[RPBE ΔSCF on r2SCAN+rVV10 geometries] clean Rh(111) surface, C atom (bonded to 3 H and C) of intact adsorbed EtSH, adsorbed at an areal density of 1.01/nm² (remark: not checked against measurements; at best metastable, as a reacted form is lower; the hole is probably overscreened in this small cell): core-level C 1s binding-energy shift (relative to C bonded to 3 H and C in gaseous EtSH, after adding the adsorbate-free surface's work function) = -0.78 eV
[r2SCAN ΔSCF on r2SCAN+rVV10 geometries] bare Si(100) p(2×2) surface with tilted dimers, C atom (in C4H10AlO; bonded to 3 H and C; one of 2 alike) of reacted AlMe2(OiPr) (split into C4H10AlO (on Si) and CH3 (on Si)), adsorbed at an areal density of 0.85/nm² (remark: not checked against measurements; other products may be lower): C 1s binding energy minus that of C bonded to 3 H and one C in gaseous AlMe2(OiPr) = 0.13 eV, initial-state part of the C 1s shift (relative to C bonded to 3 H and C in gaseous AlMe2(OiPr)) = 1.68 eV, final-state (screening) part of the C 1s shift (relative to C bonded to 3 H and C in gaseous AlMe2(OiPr)) = -1.55 eV
[r2SCAN ΔSCF on r2SCAN+rVV10 geometries] bare Co(0001), C atom (in C2H5; bonded to 2 H and C, and to 3 Co of the surface) of reacted EtI (split into C2H5 (on Co) and I (on Co)), coverage 1.19 per nm² (remark: not checked against measurements; other products may be lower): core-level C 1s binding-energy shift (relative to C bonded to 2 H, C and I in gaseous EtI, after adding the adsorbate-free surface's work function) = -2.52 eV, initial-state part of the C 1s shift (relative to C bonded to 2 H, C and I in gaseous EtI, after adding the adsorbate-free surface's work function) = 0.47 eV, final-state (screening) part of the C 1s shift (relative to C bonded to 2 H, C and I in gaseous EtI, after adding the adsorbate-free surface's work function) = -2.99 eV
[r2SCAN ΔSCF on r2SCAN+rVV10 geometries] bare α-Al2O3(0001), C atom (in CH3; bonded to 3 H, and to Al of the surface) of reacted SiMe3(OH) (split into C2H7OSi (on Al and O) and CH3 (on Al)), coverage 0.73 per nm² (remark: not checked against measurements; other products may be lower): core-level C 1s binding-energy shift (relative to C bonded to 3 H and Si in gaseous SiMe3(OH)) = -1.75 eV, initial-state part of the C 1s shift (relative to C bonded to 3 H and Si in gaseous SiMe3(OH)) = -0.69 eV, final-state (screening) part of the C 1s shift (relative to C bonded to 3 H and Si in gaseous SiMe3(OH)) = -1.06 eV